When SiH₃Cl* → SiH₂Cl* + H* on Cl-precovered, Si-terminated NbSi₂(101̄2) (9.1 Cl/nm²) (lateral cell area: 1.53 nm²) is calculated with optB88-vdW//rev-vdW-DF2 (remark: the same calculation in rev-vdW-DF2 missed its lab check on clean surfaces' barriers; the layer has a lower arrangement that the search missed; the surface itself rearranges; counts from the reactant's rearranged layer; the top may be too high, as its layer is in a higher form than the reactant's; the search may have missed a lower arrangement of the layer; may include a further rebuilding of the surface; the barrier may be far too high, as the top wasn't joined to the reactant; no saddle, as the path falls straight to the products), the energy of the highest point on the proposed path relative to the gas-phase reactant is 0.42 eV.